First-principles data

When PtPd₂Mg (P4/mmm, No. 123) is calculated with PET-OMAD-S (machine-learned potential), the energy of formation is -0.5 eV/atom.